Task: estimate the HSE06 result for Ge$_{2}$SeS [P2$_{1}$/m] (carriers: electrons).
Answer: effective mass m* of electrons along the axis of smallest mass from the HSE06 hybrid functional 0.08 m₀, maximum eigenvalue of the electron effective mass tensor at the HSE06 level 1.74 m₀, assured electron DOS mass m$_{de}$ calculated with the HSE06 hybrid functional 0.23 m₀, n-type Fermi surface complexity factor N$_{v}$*K* from HSE06 2.3, assured N$_{v}$*K* for electrons (HSE06) 2.3 and minimum vertical separation between the two lowest conduction bands near the CBM (HSE06) 0.00 eV

Task: estimate the HSE06 result for TlPbF3 [Pnma] (carriers: both).
Answer: effective mass m* of electrons along the axis of smallest mass from the HSE06 hybrid functional 0.63 m₀, maximum eigenvalue of the electron effective mass tensor at the HSE06 level 0.87 m₀, conduction-band DOS effective mass from HSE06 1.14 m₀, assured electron DOS mass m$_{de}$ calculated with the HSE06 hybrid functional 0.76 m₀, n-type Fermi surface complexity factor N$_{v}$*K* from HSE06 2.1 and assured N$_{v}$*K* for electrons (HSE06) 1.3

Task: estimate the HSE06 result for Tl$_{2}$SrTe$_{2}$ [R$\bar{3}$m] (carriers: both).
Answer: effective mass m* of electrons along the axis of smallest mass from the HSE06 hybrid functional 0.31 m₀, maximum eigenvalue of the electron effective mass tensor at the HSE06 level 0.44 m₀, assured electron DOS mass m$_{de}$ calculated with the HSE06 hybrid functional 1.26 m₀, n-type Fermi surface complexity factor N$_{v}$*K* from HSE06 7, assured N$_{v}$*K* for electrons (HSE06) 7 and minimum vertical separation between the two lowest conduction bands near the CBM (HSE06) 0.46 eV

Q: What does HSE06 give for PbICl [Pnma] (carriers: electrons)?
A: The effective mass m* of electrons along the axis of smallest mass from the HSE06 hybrid functional is 0.76 m₀, the maximum eigenvalue of the electron effective mass tensor at the HSE06 level is 1.89 m₀, the assured electron DOS mass m$_{de}$ calculated with the HSE06 hybrid functional is 1.78 m₀, the n-type Fermi surface complexity factor N$_{v}$*K* from HSE06 is 5, the assured N$_{v}$*K* for electrons (HSE06) is 2.5 and the minimum vertical separation between the two lowest conduction bands near the CBM (HSE06) is 0.00 eV.